At the DFT-r2SCAN level, Sr2CuO2I in R-3m shows a single-crystal elastic constant C33 of 86.11 GPa, a single-crystal elastic constant C44 of 16.82 GPa, a ν_H of 0.322, a longitudinal wave velocity of the polycrystalline aggregate of 4.114 km/s, a transverse wave speed c_T in a polycrystalline solid of 2.110 km/s and a Debye temperature from elastic constants of 243.7 K.

At the DFT-HSE06 level, CaRhNiSi2 in I-4m2 shows a single-crystal elastic constant C33 of 194.0 GPa, a single-crystal elastic constant C44 of 83.30 GPa, a ν_H of 0.275, a longitudinal wave velocity of the polycrystalline aggregate of 6.195 km/s, a transverse wave speed c_T in a polycrystalline solid of 3.453 km/s and a Debye temperature from elastic constants of 456.7 K.

At the DFT-PBEsol level, the Zr-V-Ag compound ZrVAg in P4/nmm shows a single-crystal elastic constant C33 of 157.7 GPa, a single-crystal elastic constant C44 of 33.52 GPa, a ν_H of 0.374, a longitudinal wave velocity of the polycrystalline aggregate of 4.635 km/s, a transverse wave speed c_T in a polycrystalline solid of 2.082 km/s and a Debye temperature from elastic constants of 270.6 K.

At the DFT-PBEsol level, the cadmium molybdenum nitride CdMoN2 in P6_3mc shows a single-crystal elastic constant C33 of 407.9 GPa, a single-crystal elastic constant C44 of 46.31 GPa, a ν_H of 0.304, a longitudinal wave velocity of the polycrystalline aggregate of 6.215 km/s, a transverse wave speed c_T in a polycrystalline solid of 3.298 km/s and a Debye temperature from elastic constants of 482.8 K.

At the DFT-PBEsol level, the Sr-Y-Au-Ga compound SrYAu2Ga2 in P-3m1 shows a single-crystal elastic constant C33 of 83.10 GPa, a single-crystal elastic constant C44 of 27.68 GPa, a direction-averaged ω_p of 4.229 eV, an intraband plasma energy for polarisation parallel to the basal plane of 4.464 eV, a Drude plasma frequency for light polarized along c of 3.717 eV and a ρ × λ (directional average) of 16.43 10⁻¹⁶ Ω m².

At the GFN1-xTB (tight binding) level, BeCu2Br4 in I-42m shows a single-crystal elastic constant C33 of 41.72 GPa, a single-crystal elastic constant C44 of 14.82 GPa, a max. Γ phonon freq. (computed cell) of 520.1 cm-1, a ν_H of 0.324, a longitudinal wave velocity of the polycrystalline aggregate of 3.038 km/s and a transverse wave speed c_T in a polycrystalline solid of 1.552 km/s.

According to DFT-PBEsol, NaScSeTe in R3m has a single-crystal elastic constant C33 of 60.45 GPa, a single-crystal elastic constant C44 of 23.07 GPa, a ν_H of 0.243, a longitudinal wave velocity of the polycrystalline aggregate of 4.038 km/s, a transverse wave speed c_T in a polycrystalline solid of 2.354 km/s and a Debye temperature from elastic constants of 265.6 K.

According to HSE12s, the La-Ni-Ru-Sn compound LaNiRuSn2 in I-4m2 has a single-crystal elastic constant C33 of 155.4 GPa, a single-crystal elastic constant C44 of 56.65 GPa, a ν_H of 0.288, a longitudinal wave velocity of the polycrystalline aggregate of 4.577 km/s, a transverse wave speed c_T in a polycrystalline solid of 2.499 km/s and a Debye temperature from elastic constants of 299.4 K.

According to DFT-r2SCAN, ordered CdSe0.5Te0.5 in P3m1 has a single-crystal elastic constant C33 of 74.47 GPa, a single-crystal elastic constant C44 of 11.82 GPa, a ν_H of 0.355, a longitudinal wave velocity of the polycrystalline aggregate of 3.352 km/s, a transverse wave speed c_T in a polycrystalline solid of 1.589 km/s and a Debye temperature from elastic constants of 167.6 K.

According to DFT-PBEsol, KCdPO4 in I-4 has a single-crystal elastic constant C33 of 52.03 GPa, a single-crystal elastic constant C44 of 6.90 GPa, a ν_H of 0.401, a longitudinal wave velocity of the polycrystalline aggregate of 4.301 km/s, a transverse wave speed c_T in a polycrystalline solid of 1.748 km/s and a Debye temperature from elastic constants of 225.8 K.

At the DFT-PBEsol level, TaCuSi2 in P4/nmm shows a single-crystal elastic constant C33 of 272.1 GPa, a single-crystal elastic constant C44 of 126.8 GPa, a ν_H of 0.250, a longitudinal wave velocity of the polycrystalline aggregate of 6.038 km/s, a transverse wave speed c_T in a polycrystalline solid of 3.488 km/s and a Debye temperature from elastic constants of 481.5 K.

At the DFT-r2SCAN level, Sn4Ge2SeTe5 in P3m1 shows a single-crystal elastic constant C33 of 30.48 GPa, a single-crystal elastic constant C44 of 22.78 GPa, a ν_H of 0.233, a longitudinal wave velocity of the polycrystalline aggregate of 3.053 km/s, a transverse wave speed c_T in a polycrystalline solid of 1.801 km/s and a Debye temperature from elastic constants of 190.3 K.

At the DFT (LDA) level, Sc3ZnAl2 in P4/mmm shows a single-crystal elastic constant C33 of 102.3 GPa, a single-crystal elastic constant C44 of 94.17 GPa, a ν_H of 0.269, a longitudinal wave velocity of the polycrystalline aggregate of 6.199 km/s, a transverse wave speed c_T in a polycrystalline solid of 3.483 km/s and a Debye temperature from elastic constants of 441.6 K.

At the DFT-PBEsol level, V3HfCN3 in I4mm shows a single-crystal elastic constant C33 of 516.9 GPa, a single-crystal elastic constant C44 of 121.4 GPa, a ν_H of 0.272, a longitudinal wave velocity of the polycrystalline aggregate of 7.830 km/s, a transverse wave speed c_T in a polycrystalline solid of 4.382 km/s and a Debye temperature from elastic constants of 688.2 K.

According to DFT-PBEsol, LiLuSi2O6 in R-3 has a single-crystal elastic constant C33 of 362.4 GPa, a single-crystal elastic constant C44 of 62.67 GPa, a max. Γ phonon freq. (computed cell) of 791.8 cm-1, a ν_H of 0.239, a longitudinal wave velocity of the polycrystalline aggregate of 7.171 km/s and a transverse wave speed c_T in a polycrystalline solid of 4.201 km/s.

At the DFT-PBEsol level, MgCN2 in R-3m shows a single-crystal elastic constant C33 of 387.1 GPa, a single-crystal elastic constant C44 of 2.13 GPa and a ν_H of 0.389.

At the DFT-HSE06 level, CaLa2InS in P4/mmm shows a single-crystal elastic constant C33 of 102.8 GPa, a single-crystal elastic constant C44 of 20.84 GPa, a ν_H of 0.251, a longitudinal wave velocity of the polycrystalline aggregate of 4.340 km/s, a transverse wave speed c_T in a polycrystalline solid of 2.503 km/s and a Debye temperature from elastic constants of 259.7 K.

At the DFT-PBEsol level, ordered Ge0.5Si5.5C in R3m shows a single-crystal elastic constant C33 of 247.3 GPa, a single-crystal elastic constant C44 of 55.55 GPa, a ν_H of 0.259, a Vickers hardness (empirical model) of 8.587 GPa, a longitudinal wave velocity of the polycrystalline aggregate of 7.922 km/s and a transverse wave speed c_T in a polycrystalline solid of 4.516 km/s.

At the DFT-PBEsol level, the hafnium zirconium lithium nitride Hf2ZrLiN in P4/mmm shows a single-crystal elastic constant C33 of 264.5 GPa, a single-crystal elastic constant C44 of 62.39 GPa, a direction-averaged ω_p of 4.636 eV, an intraband plasma energy for polarisation parallel to the basal plane of 4.600 eV, a Drude plasma frequency for light polarized along c of 4.707 eV and a ρ × λ (directional average) of 11.82 10⁻¹⁶ Ω m².

At the DFT-PBEsol level, ZrGe2O6 in P-31m shows a single-crystal elastic constant C33 of 307.5 GPa, a single-crystal elastic constant C44 of 144.3 GPa, a ν_H of 0.277, a longitudinal wave velocity of the polycrystalline aggregate of 8.076 km/s, a transverse wave speed c_T in a polycrystalline solid of 4.487 km/s and a Debye temperature from elastic constants of 679.8 K.

At the DFT-PBEsol level, the Nb-Fe-Zn compound Nb2FeZn3 in R-3m shows a single-crystal elastic constant C33 of 278.5 GPa, a single-crystal elastic constant C44 of 99.02 GPa, a max. Γ phonon freq. (computed cell) of 373.3 cm-1, a maximum spin magnetic moment on a single atom of 1.673 μB, a ν_H of 0.271 and a longitudinal wave velocity of the polycrystalline aggregate of 5.702 km/s.

At the DFT-HSE06 level, the rhodium zinc antimonide Rh3Zn2Sb in P-3m1 shows a single-crystal elastic constant C33 of 302.2 GPa, a single-crystal elastic constant C44 of 55.91 GPa, a ν_H of 0.345, a longitudinal wave velocity of the polycrystalline aggregate of 5.080 km/s, a transverse wave speed c_T in a polycrystalline solid of 2.469 km/s and a Debye temperature from elastic constants of 339.1 K.

According to optB88-vdW, LiZn2AlSe4 in I-4 has a single-crystal elastic constant C33 of 67.09 GPa, a single-crystal elastic constant C44 of 28.37 GPa, a ν_H of 0.307, a longitudinal wave velocity of the polycrystalline aggregate of 4.287 km/s, a transverse wave speed c_T in a polycrystalline solid of 2.261 km/s and a Debye temperature from elastic constants of 262.2 K.

At the DFT-PBEsol level, CoAuIn4 in P4/mmm shows a single-crystal elastic constant C33 of 126.7 GPa, a single-crystal elastic constant C44 of 33.60 GPa, a ν_H of 0.338, a longitudinal wave velocity of the polycrystalline aggregate of 3.737 km/s, a transverse wave speed c_T in a polycrystalline solid of 1.850 km/s and a Debye temperature from elastic constants of 224.0 K.